compound & system & method & remark & log10 of the uptake rate on TiN(100) over that on SiO2 (250 °C) \\
\hline
bare TiN(100) against amorphous SiO2 terminated by 4.1 OH per nm² & initial uptake of RuO4 after the inhibitor pivalic acid (100 Pa; a layer with a one-molecule gap in each cell wherever it stays), precursor partial pressure 10 Pa & transition-state theory on optB88-vdW//r2SCAN+rVV10 (no better than guessing on published processes) & r2SCAN+rVV10 missed its lab check on sticking probabilities; first steps on ideal surfaces, not a film's selectivity; one patch of a glass that a learned potential made; the slab has a lower form; this approach missed its lab check on selectivity; uptake on TiN(100) is rough & 10.5 \\